Within r²SCAN, LaNi4Zn8 in I4/mmm, no. 139 is found to have a phonon-limited resistivity at 300 K of 26.6 μΩ cm.
Ni2PtB in Cmcm was studied in r²SCAN, where its phonon-limited resistivity at 300 K equals 12.8 μΩ cm.
alpha′-Ag3In in Pm-3m was studied in r²SCAN, where its phonon-limited resistivity at 300 K equals 5.7 μΩ cm.
AgAs3 in R-3m was studied in PBEsol, where its phonon-limited resistivity at 300 K equals 20.5 μΩ cm.
Sr2ZnAl7 in P4mm was studied in PBEsol, where its phonon-limited resistivity at 300 K equals 16.7 μΩ cm.
Within r²SCAN, C3SiZr4 in P63/mmc, no. 194 is found to have a phonon-limited resistivity at 300 K of 29.5 μΩ cm.
Within r²SCAN, Nd2Si4Ta3 in P21/c, no. 14 is found to have a phonon-limited resistivity at 300 K of 69.7 μΩ cm.
Within r²SCAN, AlN3Zr4 in P63/mmc, no. 194 is found to have a phonon-limited resistivity at 300 K of 63.5 μΩ cm.